Computed values

r2SCAN meta-GGA gives the neutral Hᵢ defect in Ba₂AlTaO₆ (space group Fm3̄m, cubic) (40 atoms per supercell) a largest shift of a host atom of 0.152 Å.